DFT results

DFT (LDA) run on W2Mo2Se7S (space group P1, triclinic) (remark: doubtful: it includes the strain energy of another functional's geometry) finished: mixing enthalpy with respect to Cm WMoSe4 and Cm WMoS4 = -0.301 meV atom⁻¹